Computed values

fluorinated monoclinic ZrO2(001), with 7.5 bridging F per nm², after replacing 1.9 O per nm² by 2 F each, 1.07 nm² slab cell / r2SCAN+rVV10 (remark: a rebuilt layer, which a real surface needn't reach) / mean Bader charge (added F bonded to 1 Zr) -0.67 e / mean F-Zr bond length (added F bonded to 1 Zr) 1.901 Å